Calculated properties

formula, space group, system, theory, result
Sc3Ni2In4, No. 174, "Pb on the In site (Pb_In) (11-fold site), substituted fraction x = 1/12", DFT-HSE06, density of states within about 0.4 eV of the Fermi energy 0.261 states/eV per atom
Pt2Bi3Te, No. 147, -, DFT-PBEsol, density of states within about 0.4 eV of the Fermi energy 0.461 states/eV per atom
YPt2B2C, No. 139, -, DFT (LDA), density of states within about 0.4 eV of the Fermi energy 0.319 states/eV per atom
ZrMn2Pd9, P4/mmm, "Ag substituting for Pd (site 4 of 4), 1 in 18", DFT-r2SCAN, density of states within about 0.4 eV of the Fermi energy 0.587 states/eV per atom; spin polarization P close to the Fermi level 0.31 %; net spin magnetization integrated over the cell 17.61 μB; largest on-site spin moment 4.113 μB